Calculated properties

| formula | symmetry | system | functional | remark | γ_surf [J/m^2] |
|---|---|---|---|---|---|
| orthorhombic La₂RhPdGe₄(110) surface | Amm2 | thickness t = 6.2 Å | HSE06 | doubtful: it includes the strain energy of another functional's geometry | 1.12 |
| cubic Y₂PdGa(110) surface | Fm3̄m | thickness t = 9.9 Å | MACE-MPA-0 (machine-learned potential) | - | 0.88 |
| B2 RhZn(110) surface | - | thickness t = 18.9 Å | PET-OMAD-S (machine-learned potential) | - | 1.86 |
| CsScMnBr6 | P312 | (11-20) surface, 13.6 Å film | r²SCAN+rVV10 | doubtful: it includes the strain energy of another functional's geometry | 0.22 |
| tetragonal Sc₂Cu₂In(101) surface | P4/mbm | thickness t = 12.3 Å | HSE06 | doubtful: it includes the strain energy of another functional's geometry | 1.45 |
| LaNiRuGe2 | I-4m2 | (100) surface, 6.1 Å film | r²SCAN | - | 1.56 |
| Sc2ZrCoCu2Al3 | Amm2 | (010) surface, 5.7 Å film | PBEsol | - | 1.71 |
| hexagonal MgScNi(101̄0) surface | P6̄2m | thickness t = 6.1 Å | HSE06 | doubtful: it includes the strain energy of another functional's geometry | 1.27 |
| cubic Mg₃Ga(111) surface | Pm3̄m | thickness t = 5.0 Å | r²SCAN+SOC | - | 0.63 |
| monoclinic CoNi₂Se₄(010) surface | C2/m | thickness t = 3.6 Å | r²SCAN | - | 0.38 |
| Pd8Sn | I4/mmm | (110) surface, 5.9 Å film | LDA | doubtful: it includes the strain energy of another functional's geometry | 2.11 |
| ScNiC2 | P4/nmm | (100) surface, 6.7 Å film | PBEsol | - | 2.28 |